Simulation summary

scheelite-type HfGeO<sub>4</sub>(001)/orthorhombic BeSiN<sub>2</sub>(010) interface | r²SCAN+rVV10 | W<sub>sep</sub> 3.06 J m-2 | smallest cross-interface atomic separation 1.61 angstrom | interfacial dipole 0.564 eV
fcc Ni(100)/rock-salt PaN(100) interface | r²SCAN+rVV10 | W<sub>sep</sub> 3.78 J m-2 | smallest cross-interface atomic separation 2.69 angstrom | contact potential difference 2.33 eV
orthorhombic RuB<sub>2</sub>(100)/hexagonal TaSi<sub>2</sub>(0001) interface | r²SCAN+rVV10 | W<sub>sep</sub> 3.93 J m-2 | smallest cross-interface atomic separation 2.13 angstrom | contact potential difference 0.841 eV
fcc Al(100)/orthorhombic ZrSi(010) interface, fit 3 | r²SCAN+rVV10 | W<sub>sep</sub> 2.29 J m-2 | smallest cross-interface atomic separation 2.43 angstrom | contact potential difference -0.232 eV
tetragonal Fe<sub>2</sub>B(001)/tetragonal HfO<sub>2</sub>(001) interface | r²SCAN+rVV10 (remark: this method failed a lab check: work of separation) | W<sub>sep</sub> 1.34 J m-2
tetragonal NbAs(103)/monoclinic Ta<sub>2</sub>O<sub>5</sub>(110) interface | r²SCAN+rVV10 (remark: this method failed a lab check: work of separation) | W<sub>sep</sub> 0.760 J m-2
monoclinic InGa<sub>3</sub>N<sub>4</sub>(010) [wurtzite (11-20)]/cubic AgCl(100) interface | r²SCAN+rVV10 | W<sub>sep</sub> 1.37 J m-2 | smallest cross-interface atomic separation 2.17 angstrom | interfacial dipole 0.201 eV
fcc Au(111)/α-Ti<sub>3</sub>SiC<sub>2</sub>(0001) interface | r²SCAN+rVV10 | W<sub>sep</sub> 4.30 J m-2 | smallest cross-interface atomic separation 2.62 angstrom | contact potential difference 0.397 eV
bilayer LuCl(OH)<sub>2</sub> (space group 62) | r²SCAN+rVV10 | work of separation W<sub>sep</sub> 0.787 J m-2 | k<sub>s</sub> 50.2 GPa/nm | gap between the layers' outermost nuclei 0.919 angstrom
cubic SrHg(100)/rhombohedral Ba<sub>2</sub>NF(10-14) interface | r²SCAN+rVV10 (remark: this method failed a lab check: work of separation) | W<sub>sep</sub> 1.04 J m-2
cubic CoSi<sub>2</sub>(110)/cubic KZnF<sub>3</sub>(100) interface | r²SCAN+rVV10 (remark: this method failed a lab check: work of separation) | W<sub>sep</sub> 0.707 J m-2
fcc Cu(110)/cubic Rb<sub>2</sub>TeCl<sub>6</sub>(110) interface | r²SCAN+rVV10 (remark: this method failed a lab check: work of separation) | W<sub>sep</sub> 1.03 J m-2
tetragonal SnO<sub>2</sub>(100)/rhombohedral KYS<sub>2</sub>(10-11) interface | r²SCAN+rVV10 | W<sub>sep</sub> 0.679 J m-2 | smallest cross-interface atomic separation 2.33 angstrom | interfacial dipole 1.89 eV
I4/mcm CuAl2(110) on P-6m2 WC(11-20), fit 2 | r²SCAN+rVV10 | W<sub>sep</sub> 3.63 J m-2 | smallest cross-interface atomic separation 2.09 angstrom | contact potential difference -0.265 eV
rhombohedral Ge<sub>4</sub>As<sub>2</sub>Te<sub>7</sub>(0001)/tetragonal BaSe<sub>3</sub>(101) interface | r²SCAN+rVV10 | W<sub>sep</sub> 0.376 J m-2 | smallest cross-interface atomic separation 3.18 angstrom | interfacial dipole 0.474 eV
cubic SrO(100)/tetragonal BaTiO<sub>3</sub>(100) interface | r²SCAN+rVV10 | W<sub>sep</sub> 1.16 J m-2 | smallest cross-interface atomic separation 1.88 angstrom | interfacial dipole -2.61 eV